DFT results

crystal, symmetry, system, functional, result
Zn2GeO4, R-3, -, r²SCAN, lowest optical phonon at the zone centre (negative if imaginary) 65.11 cm⁻¹
Ag2HgSiSeTe3, Cm, -, PBEsol, lowest optical phonon at the zone centre (negative if imaginary) 21.15 cm⁻¹
LaAuPb, #186, -, MACE-MPA-0 (machine-learned potential), lowest optical phonon at the zone centre (negative if imaginary) 47.80 cm⁻¹
Sc2FeGa4Ge2, #139, -, MACE-MPA-0 (machine-learned potential), lowest optical phonon at the zone centre (negative if imaginary) 71.14 cm⁻¹
Ca2LuRuO6, #12, -, SevenNet-0 (machine-learned potential), lowest optical phonon at the zone centre (negative if imaginary) 63.06 cm⁻¹
YHfGe, #129, -, PBEsol, lowest optical phonon at the zone centre (negative if imaginary) 102.6 cm⁻¹
Pd3AuSn2Sb6, #148, -, MACE-MPA-0 (machine-learned potential), lowest optical phonon at the zone centre (negative if imaginary) 45.90 cm⁻¹
Na2GaBO4, I-4, -, SevenNet-l3i5 (machine-learned potential), lowest optical phonon at the zone centre (negative if imaginary) 121.5 cm⁻¹
Zr2CoNiSi2, #166, -, PBEsol, lowest optical phonon at the zone centre (negative if imaginary) 110.1 cm⁻¹
ordered Mg0.75Zn0.25O, #47, (100) plane strained biaxially by -1%, PBEsol, lowest optical phonon at the zone centre (negative if imaginary) 155.2 cm⁻¹; mean electronic relative permittivity 3.604; long-wavelength refractive index (mean over directions) 1.898
Na4K2I5Cl, #12, -, SevenNet-l3i5 (machine-learned potential), lowest optical phonon at the zone centre (negative if imaginary) -40.06 cm⁻¹
Ti3Ag2, #139, -, PET-OMat-S (machine-learned potential), lowest optical phonon at the zone centre (negative if imaginary) 114.2 cm⁻¹
CClN, #59, at 1.5 gigapascals, PBEsol+D3(BJ), lowest optical phonon at the zone centre (negative if imaginary) 88.62 cm⁻¹
Co4PdFe, #8, -, MACE-MPA-0 (machine-learned potential), lowest optical phonon at the zone centre (negative if imaginary) 100.1 cm⁻¹
CoAl5, #123, -, PET-OMat-S (machine-learned potential), lowest optical phonon at the zone centre (negative if imaginary) 54.57 cm⁻¹
C7H10O5, #4, -, r2SCAN+D3(BJ), lowest optical phonon at the zone centre (negative if imaginary) 47.31 cm⁻¹
ZrSnS2Se2, P-3m1, -, PET-OMat-S+D3(BJ) (machine-learned potential), lowest optical phonon at the zone centre (negative if imaginary) 18.21 cm⁻¹
MgCd5S2Te4, #156, -, PET-OMat-S (machine-learned potential), lowest optical phonon at the zone centre (negative if imaginary) 19.10 cm⁻¹
AgInSe2, P42/m, -, SevenNet-0 (machine-learned potential), lowest optical phonon at the zone centre (negative if imaginary) 34.55 cm⁻¹
Na3SbO4, P-43n, -, MACE-MPA-0 (machine-learned potential), lowest optical phonon at the zone centre (negative if imaginary) 48.30 cm⁻¹
Ta2NbWCo8, P-4m2, -, SevenNet-0 (machine-learned potential), lowest optical phonon at the zone centre (negative if imaginary) 40.60 cm⁻¹
FeCoPd5, #160, -, PET-OMat-S (machine-learned potential), lowest optical phonon at the zone centre (negative if imaginary) 43.94 cm⁻¹
PrAgO3, #167, -, SevenNet-0 (machine-learned potential), lowest optical phonon at the zone centre (negative if imaginary) -94.09 cm⁻¹
Fe5Ni4Si3, Imm2, -, SevenNet-0 (machine-learned potential), lowest optical phonon at the zone centre (negative if imaginary) -56.53 cm⁻¹